First-principles data

According to PET-MAD-S 1.6 (machine-learned potential), Mg₈Si₃Ge [Pm3̄m] has a bulk modulus of 60 GPa.
According to GGA-PBEsol, InGa₅As₆ [Pm] has a bulk modulus of 66 GPa.